crystal	space group	theory	result
rhombohedral CaGdO2	R-3m	r2SCAN	electrons per atom (filled shells, Gd 5d) 1.7; band centre from the Fermi level (filled shells, Gd 5d) -3.89 eV; electrons per atom (filled shells, Gd 4f) 7.1; band centre from the Fermi level (filled shells, Gd 4f) -5.76 eV; electrons per atom (filled shells, O 2p) 5.1; band centre from the Fermi level (filled shells, O 2p) -5.85 eV
SrEu2V2O8	R-3m	r2SCAN	electrons per atom (filled shells, Eu 5d) 0.9; band centre from the valence band top (filled shells, Eu 5d) -5.84 eV; electrons per atom (filled shells, Eu 4f) 6.8; band centre from the valence band top (filled shells, Eu 4f) -0.13 eV; electrons per atom (filled shells, V 3d) 3.0; band centre from the valence band top (filled shells, V 3d) -6.33 eV
rhombohedral Sr3Rh2P	R-3c	r2SCAN	electrons per atom (filled shells, Rh 4d) 8.7; band centre from the Fermi level (filled shells, Rh 4d) -2.14 eV; electrons per atom (filled shells, P 3p) 4.1; band centre from the Fermi level (filled shells, P 3p) -3.47 eV
orthorhombic ScPd8Te2	Immm	r2SCAN	electrons per atom (filled shells, Te 5p) 4.0; band centre from the Fermi level (filled shells, Te 5p) -4.96 eV
tetragonal Sc4CuIn3	P4/mmm	r2SCAN	electrons per atom (filled shells, Sc 3d) 1.9; band centre from the Fermi level (filled shells, Sc 3d) -1.69 eV; electrons per atom (filled shells, Cu 3d) 9.7; band centre from the Fermi level (filled shells, Cu 3d) -3.45 eV; electrons per atom (filled shells, In 5s) 1.2; band centre from the Fermi level (filled shells, In 5s) -5.97 eV
TiCrSi4	P2	r2SCAN	electrons per atom (filled shells, Ti 3d) 3.3; band centre from the Fermi level (filled shells, Ti 3d) -2.17 eV; electrons per atom (filled shells, Cr 3d) 5.5; band centre from the Fermi level (filled shells, Cr 3d) -2.19 eV; electrons per atom (filled shells, Si 3p) 2.7; band centre from the Fermi level (filled shells, Si 3p) -4.70 eV
monoclinic TlNi(SO4)2	C2/m	r2SCAN+U	electrons per atom (filled shells, S 3p) 1.2; band centre from the Fermi level (filled shells, S 3p) -6.25 eV; electrons per atom (filled shells, O 2p) 4.9; band centre from the Fermi level (filled shells, O 2p) -3.12 eV
CaPdPtGa2	P4/nmm	r2SCAN	electrons per atom (filled shells, Ga 4p) 2.3; band centre from the Fermi level (filled shells, Ga 4p) -3.33 eV
orthorhombic GaTaO4	Pnc2	r2SCAN	electrons per atom (filled shells, O 2p) 4.9; band centre from the valence band top (filled shells, O 2p) -2.59 eV
hexagonal Cr4GeAsN2	P-6m2	r2SCAN	electrons per atom (filled shells, Cr 3d) 4.8; band centre from the Fermi level (filled shells, Cr 3d) -2.80 eV; electrons per atom (filled shells, Ge 4s) 1.5; band centre from the Fermi level (filled shells, Ge 4s) -9.03 eV; electrons per atom (filled shells, Ge 4p) 2.9; band centre from the Fermi level (filled shells, Ge 4p) -3.54 eV
monoclinic Ag3MoBr2Cl6	C2/m	r2SCAN+U+rVV10	electrons per atom (filled shells, Ag 4d) 9.7; band centre from the Fermi level (filled shells, Ag 4d) -2.90 eV; electrons per atom (filled shells, Mo 4d) 4.5; band centre from the Fermi level (filled shells, Mo 4d) -3.12 eV; electrons per atom (filled shells, Br 4p) 5.4; band centre from the Fermi level (filled shells, Br 4p) -2.45 eV
monoclinic HfZr2Ni2Pd2As4	Pm	r2SCAN	electrons per atom (filled shells, Hf 5d) 3.1; band centre from the Fermi level (filled shells, Hf 5d) -3.32 eV; electrons per atom (filled shells, Zr 4d) 3.1; band centre from the Fermi level (filled shells, Zr 4d) -3.07 eV; electrons per atom (filled shells, Ni 3d) 8.9; band centre from the Fermi level (filled shells, Ni 3d) -2.38 eV
ScCo6Ga6	Immm	r2SCAN	electrons per atom (filled shells, Sc 3d) 2.0; band centre from the Fermi level (filled shells, Sc 3d) -2.30 eV; electrons per atom (filled shells, Co 3d) 7.8; band centre from the Fermi level (filled shells, Co 3d) -2.74 eV; electrons per atom (filled shells, Ga 4s) 1.2; band centre from the Fermi level (filled shells, Ga 4s) -6.93 eV
CaY2Po4	P2/m	r2SCAN+rVV10	electrons per atom (filled shells, Y 4d) 1.8; band centre from the valence band top (filled shells, Y 4d) -2.42 eV; electrons per atom (filled shells, Po 6p) 4.8; band centre from the valence band top (filled shells, Po 6p) -2.17 eV
triclinic C21H24O11	P1	r2SCAN+rVV10	electrons per atom (filled shells, C 2p) 2.6; band centre from the valence band top (filled shells, C 2p) -4.86 eV; electrons per atom (filled shells, H 1s) 0.7; band centre from the valence band top (filled shells, H 1s) -4.82 eV; electrons per atom (filled shells, O 2p) 4.5; band centre from the valence band top (filled shells, O 2p) -3.50 eV
tetragonal Y2NiGa10	I4/mmm	r2SCAN	electrons per atom (filled shells, Y 4d) 2.0; band centre from the Fermi level (filled shells, Y 4d) -3.02 eV; electrons per atom (filled shells, Ni 3d) 8.9; band centre from the Fermi level (filled shells, Ni 3d) -2.52 eV; electrons per atom (filled shells, Ga 4s) 1.0; band centre from the Fermi level (filled shells, Ga 4s) -7.33 eV
rhombohedral LaCu2Zn	R-3m	r2SCAN	electrons per atom (filled shells, Zn 3d) 10; band centre from the Fermi level (filled shells, Zn 3d) -7.40 eV
monoclinic LiPbGdSe3	C2/m	r2SCAN+rVV10	electrons per atom (filled shells, Pb 6s) 1.9; band centre from the valence band top (filled shells, Pb 6s) -7.07 eV; electrons per atom (filled shells, Pb 6p) 1.5; electrons per atom (filled shells, Gd 5d) 1.9; electrons per atom (filled shells, Gd 4f) 7.1; band centre from the valence band top (filled shells, Gd 4f) -4.61 eV
tetragonal Rb6Mn2CrCl12	I4/mmm	r2SCAN+U+rVV10	electrons per atom (filled shells, Rb 4p) 6.0; band centre from the Fermi level (filled shells, Rb 4p) -11.91 eV; electrons per atom (filled shells, Mn 3d) 5.2; band centre from the Fermi level (filled shells, Mn 3d) -5.36 eV; electrons per atom (filled shells, Cr 3d) 4.6; band centre from the Fermi level (filled shells, Cr 3d) -2.91 eV
monoclinic Sr3TaO6	P2_1/c	r2SCAN	electrons per atom (filled shells, Ta 5d) 2.3; band centre from the Fermi level (filled shells, Ta 5d) -3.01 eV; electrons per atom (filled shells, O 2p) 5.1; band centre from the Fermi level (filled shells, O 2p) -1.55 eV
rhombohedral CaRhIr2Ga4	R-3m	r2SCAN	electrons per atom (filled shells, Rh 4d) 8.4; band centre from the Fermi level (filled shells, Rh 4d) -3.21 eV; electrons per atom (filled shells, Ir 5d) 8.1; band centre from the Fermi level (filled shells, Ir 5d) -3.03 eV; electrons per atom (filled shells, Ga 4s) 1.1; band centre from the Fermi level (filled shells, Ga 4s) -7.32 eV
TiNi2In5	I4/mmm	r2SCAN	electrons per atom (filled shells, In 5p) 2.2; band centre from the Fermi level (filled shells, In 5p) -3.92 eV
Nb3AsP6O24	R3	r2SCAN	electrons per atom (filled shells, Nb 4d) 2.5; band centre from the valence band top (filled shells, Nb 4d) -5.71 eV; electrons per atom (filled shells, As 4s) 1.8; band centre from the valence band top (filled shells, As 4s) -7.08 eV; electrons per atom (filled shells, As 4p) 1.4; band centre from the valence band top (filled shells, As 4p) -6.19 eV
C4H10N10O8P2Zn3	C2/c	r2SCAN+rVV10	electrons per atom (filled shells, Zn 3d) 9.9; band centre from the valence band top (filled shells, Zn 3d) -4.93 eV; electrons per atom (filled shells, C 2p) 1.9; band centre from the valence band top (filled shells, C 2p) -6.89 eV; electrons per atom (filled shells, P 3p) 1.1; band centre from the valence band top (filled shells, P 3p) -5.64 eV